- amorphous In-Zn oxide (In:Zn = 1:1), Zn atom (bonded to 4 O; 2.74 Å from the defect) at an O vacancy (charge +2; the missing O was bonded to 2 In and 2 Zn; nearest metals In at 2.4 Å, In at 2.7 Å, Zn at 2.7 Å, Zn at 2.7 Å and Zn at 2.7 Å): LAK on r2SCAN geometries (remark: such values missed their lab check; a learned potential made the glass) quadrupole coupling C_Q of ⁶⁷Zn 25.1 MHz
- a-InZnO (In:Zn = 1:2), Zn atom (bonded to 5 O; to 4 O without the defect; 3.96 Å from the defect) at an O vacancy (charge 0; the missing O was bonded to 1 In and 3 Zn; nearest metals Zn at 1.5 Å, Zn at 1.7 Å, Zn at 1.8 Å, In at 2.8 Å and In at 2.9 Å): r²SCAN (remark: such values missed their lab check; a learned potential made the glass) quadrupole coupling C_Q of ⁶⁷Zn -21.1 MHz, field-gradient asymmetry η 0.26
- amorphous In-Zn oxide (In:Zn = 1:5), Zn atom (bonded to 4 O; to 5 O without the defect; 2.42 Å from the defect) at interstitial H (charge -1; as a hydroxyl; nearest metals Zn at 2.4 Å, Zn at 2.5 Å, Zn at 2.7 Å, Zn at 2.8 Å and In at 2.8 Å): HSE06 on r2SCAN geometries (remark: such values missed their lab check; a learned potential made the glass; it may ionize in a larger cell; metals trap two of the electrons, and in HSE06 such forms are almost never as stable as charge +1; includes a lasting rearrangement of the glass) quadrupole coupling C_Q of ⁶⁷Zn 20.0 MHz
- amorphous oxide with a metal composition of In:Ga:Zn = 1:3:2, Zn atom (bonded to 4 O; 2.82 Å from the defect) at interstitial H (charge -1; as a hydroxyl; nearest metals Ga at 2.3 Å, Zn at 2.4 Å, Zn at 2.7 Å, In at 2.8 Å and Ga at 2.8 Å): HSE06 on r2SCAN geometries (remark: such values missed their lab check; a learned potential made the glass; metals trap two of the electrons, and in HSE06 such forms are almost never as stable as charge +1; includes a lasting rearrangement of the glass) quadrupole coupling C_Q of ⁶⁷Zn -21.4 MHz
- a-GaZnO (Ga:Zn = 1:1), Zn atom (bonded to 4 O; 2.65 Å from the defect) at interstitial H (charge -1; as a hydroxyl; nearest metals Zn at 2.4 Å, Zn at 2.4 Å, Zn at 2.6 Å, Zn at 2.7 Å and Zn at 3.2 Å): LAK on r2SCAN geometries (remark: such values missed their lab check; a learned potential made the glass; metals trap two of the electrons; includes a lasting rearrangement of the glass) quadrupole coupling C_Q of ⁶⁷Zn 20.9 MHz
- a-InGaZnO$_4$ obtained at a quenching rate of 3 K ps⁻¹, Zn atom (bonded to 4 O; 3.27 Å from the defect) at an O vacancy holding one H (charge -1; as H on metal; the missing O was bonded to 2 In and 1 Zn; nearest metals In at 1.8 Å, In at 1.9 Å, Zn at 2.2 Å, Ga at 3.3 Å and Zn at 3.5 Å): HSE06 on r2SCAN geometries (remark: such values missed their lab check; a learned potential made the glass; it may ionize in a larger cell; metals trap two of the electrons, and in HSE06 such forms are almost never as stable as charge +1) quadrupole coupling C_Q of ⁶⁷Zn 28.7 MHz
- amorphous oxide with a metal composition of In:Ga:Zn = 3:1:1, Zn atom (with a share of the trapped electrons; neighbours O at 2.07, 2.18, 2.26 and 2.38 Å; nearest metal In at 2.68 Å; 5.28 Å from the defect) at interstitial H (charge -1; as a hydroxyl; nearest metals In at 2.3 Å, Zn at 2.3 Å, Zn at 2.6 Å, In at 2.7 Å and In at 2.8 Å): r²SCAN (remark: such values missed their lab check; a learned potential made the glass; it may ionize in a larger cell; metals trap two of the electrons, and in HSE06 such forms are almost never as stable as charge +1) quadrupole coupling C_Q of ⁶⁷Zn -13.2 MHz, field-gradient asymmetry η 0.83
- amorphous oxide with a metal composition of In:Ga:Zn = 1:4:1, Zn atom (bonded to 4 O at 1.95 to 2.08 Å), quenched, defect-free, sample ID 3: LAK on r2SCAN geometries (remark: such values missed their lab check; a learned potential made the glass; the sign means little, as η is near 1) quadrupole coupling C_Q of ⁶⁷Zn 21.1 MHz
- a-GaZnO (Ga:Zn = 1:2), Zn atom (neighbours O at 1.93, 1.95 and 2.02 Å; H at 1.66 Å; nearest metal Zn at 2.92 Å; 1.66 Å from the defect) at an O vacancy holding one H (charge -1; as H on metal; the missing O was bonded to 1 Ga and 2 Zn; nearest metals Zn at 1.4 Å, Ga at 1.6 Å, Zn at 2.3 Å, Zn at 3.2 Å and Zn at 3.3 Å): LAK on r2SCAN geometries (remark: such values missed their lab check; a learned potential made the glass; metals trap two of the electrons, and in HSE06 such forms are almost never as stable as charge +1) quadrupole coupling C_Q of ⁶⁷Zn -7.2 MHz, field-gradient asymmetry η 0.84
- amorphous oxide with a metal composition of In:Ga:Zn = 1:1:2, Zn atom (bonded to 4 O; 3.76 Å from the defect) at an O vacancy (charge 0; the missing O was bonded to 2 In, 1 Ga and 1 Zn; nearest metals Ga at 1.6 Å, In at 1.9 Å, Zn at 2.3 Å, In at 2.7 Å and Ga at 3.0 Å): HSE06 on r2SCAN geometries (remark: such values missed their lab check; a learned potential made the glass; includes a lasting rearrangement of the glass) quadrupole coupling C_Q of ⁶⁷Zn -23.1 MHz
- amorphous In-Ga-Zn oxide (In:Ga:Zn = 2:3:1), Zn atom (bonded to 4 O at 1.90 to 2.19 Å), defect-free, quenched sample 6: LAK on r2SCAN geometries (remark: such values missed their lab check; a learned potential made the glass) quadrupole coupling C_Q of ⁶⁷Zn 30.1 MHz
- amorphous In-Ga-Zn oxide (In:Ga:Zn = 5:1:6), Zn atom (bonded to 4 O at 1.98 to 2.00 Å), defect-free, quenched sample 7: r2SCAN with semicore states (remark: such values missed their lab check; a learned potential made the glass) quadrupole coupling C_Q of ⁶⁷Zn -13.2 MHz
- amorphous oxide with a metal composition of In:Ga:Zn = 2:1:1, Zn atom (bonded to 5 O; 2.20 Å from the defect) at an O vacancy (charge 0; the missing O was bonded to 2 In, 1 Ga and 1 Zn; nearest metals Ga at 2.2 Å, Zn at 2.2 Å, In at 2.3 Å, In at 2.6 Å and In at 3.0 Å): HSE06 on r2SCAN geometries (remark: such values missed their lab check; a learned potential made the glass; includes a lasting rearrangement of the glass) quadrupole coupling C_Q of ⁶⁷Zn 26.0 MHz
- amorphous In-Ga-Zn oxide (In:Ga:Zn = 1:3:6), Zn atom (bonded to 5 O; 3.27 Å from the defect) at interstitial H (charge +1; as a hydroxyl; nearest metals Ga at 2.4 Å, Zn at 2.6 Å, Zn at 2.6 Å, Ga at 2.8 Å and Zn at 3.1 Å): r²SCAN (remark: such values missed their lab check; a learned potential made the glass) quadrupole coupling C_Q of ⁶⁷Zn 11.3 MHz, field-gradient asymmetry η 0.55
- a-GaZnO (Ga:Zn = 1:5), Zn atom (bonded to 5 O; to 4 O without the defect; 2.65 Å from the defect) at interstitial H (charge -1; as a hydroxyl; nearest metals Ga at 2.3 Å, Zn at 2.6 Å, Zn at 2.7 Å, Ga at 2.7 Å and Ga at 3.4 Å): HSE06 on r2SCAN geometries (remark: such values missed their lab check; a learned potential made the glass; metals trap two of the electrons, and in HSE06 such forms are almost never as stable as charge +1) quadrupole coupling C_Q of ⁶⁷Zn -15.6 MHz
- a-GaZnO (Ga:Zn = 2:1), Zn atom (bonded to 4 O; 3.46 Å from the defect) at an O vacancy holding one H (charge +1; as H on metal; the missing O was bonded to 3 Ga; nearest metals Ga at 1.6 Å, Ga at 2.7 Å, Ga at 3.2 Å, Ga at 3.4 Å and Zn at 3.4 Å): r²SCAN (remark: such values missed their lab check; a learned potential made the glass) quadrupole coupling C_Q of ⁶⁷Zn 33.2 MHz, field-gradient asymmetry η 0.67
- amorphous In-Ga-Zn oxide (In:Ga:Zn = 4:1:1), Zn atom (bonded to 5 O at 1.92 to 2.28 Å), defect-free, quenched sample 6: r2SCAN with semicore states (remark: such values missed their lab check; a learned potential made the glass) quadrupole coupling C_Q of ⁶⁷Zn -24.7 MHz
- a-InZnO (In:Zn = 2:1), Zn atom (bonded to 3 O; to 4 O without the defect; 2.39 Å from the defect) at an O vacancy with one H 3.1 Å away (charge -1; as H on metal; the missing O was bonded to 3 In; the metals nearest to the vacant site are In at 1.5 Å, In at 2.1 Å, In at 2.4 Å, Zn at 2.4 Å and In at 3.6 Å): HSE06 on r2SCAN geometries (remark: such values missed their lab check; a learned potential made the glass; it may ionize in a larger cell; metals trap two of the electrons, and in HSE06 such forms are almost never as stable as charge +1; includes a lasting rearrangement of the glass) quadrupole coupling C_Q of ⁶⁷Zn 46.5 MHz
- amorphous oxide with a metal composition of In:Ga:Zn = 1:2:1, Zn atom (bonded to 4 O; 3.43 Å from the defect) at interstitial H (charge -1; as a hydroxyl; nearest metals In at 2.5 Å, Zn at 2.6 Å, In at 2.7 Å, In at 2.7 Å and Zn at 2.8 Å): HSE06 on r2SCAN geometries (remark: such values missed their lab check; a learned potential made the glass; it may ionize in a larger cell; metals trap two of the electrons, and in HSE06 such forms are almost never as stable as charge +1; includes a lasting rearrangement of the glass) quadrupole coupling C_Q of ⁶⁷Zn 36.5 MHz
- a-InZnO (In:Zn = 1:3), Zn atom (with a share of the trapped electrons; neighbours O at 2.03 and 2.10 Å; H at 1.58 Å; nearest metal Zn at 2.66 Å; 1.28 Å from the defect) at an O vacancy holding one H (charge -1; as H on metal; the missing O was bonded to 1 In and 3 Zn; nearest metals Zn at 1.3 Å, In at 2.0 Å, Zn at 2.1 Å, Zn at 2.3 Å and Zn at 3.1 Å): HSE06 on r2SCAN geometries (remark: such values missed their lab check; a learned potential made the glass; it may ionize in a larger cell; metals trap two of the electrons, and in HSE06 such forms are almost never as stable as charge +1) quadrupole coupling C_Q of ⁶⁷Zn -26.8 MHz, field-gradient asymmetry η 0.80
- amorphous oxide with a metal composition of In:Ga:Zn = 2:1:3, Zn atom (bonded to 4 O; 2.82 Å from the defect) at interstitial H (charge -1; as a hydroxyl; nearest metals Zn at 2.3 Å, Zn at 2.3 Å, Zn at 2.5 Å, Zn at 2.6 Å and Zn at 2.8 Å): LAK on r2SCAN geometries (remark: such values missed their lab check; a learned potential made the glass; metals trap two of the electrons, and in HSE06 such forms are almost never as stable as charge +1; includes a lasting rearrangement of the glass) quadrupole coupling C_Q of ⁶⁷Zn 23.9 MHz
- amorphous oxide with a metal composition of In:Ga:Zn = 10:1:1, Zn atom (bonded to 4 O; 3.96 Å from the defect) at interstitial H (charge -1; as H on metal; nearest metals In at 1.8 Å, Zn at 2.2 Å, In at 2.8 Å, In at 3.2 Å and In at 3.2 Å): HSE06 on r2SCAN geometries (remark: such values missed their lab check; a learned potential made the glass; usually not the lowest form at this charge; includes a lasting rearrangement of the glass) quadrupole coupling C_Q of ⁶⁷Zn 15.1 MHz
- amorphous oxide with a metal composition of In:Ga:Zn = 3:1:2, Zn atom (bonded to 4 O; 2.50 Å from the defect) at an O vacancy holding two H (charge +2; as one H on metal and a hydroxyl; the missing O was bonded to 1 In and 2 Zn; nearest metals Zn at 1.9 Å, Zn at 2.0 Å, In at 2.1 Å, In at 3.3 Å and Ga at 3.4 Å): HSE06 on r2SCAN geometries (remark: such values missed their lab check; a learned potential made the glass) quadrupole coupling C_Q of ⁶⁷Zn 19.1 MHz
- amorphous Ga-Zn oxide (Ga:Zn = 5:1), Zn atom (bonded to 4 O at 1.92 to 2.24 Å), defect-free, quenched sample 4: r2SCAN with semicore states (remark: such values missed their lab check; a learned potential made the glass; the sign means little, as η is near 1) quadrupole coupling C_Q of ⁶⁷Zn -21.7 MHz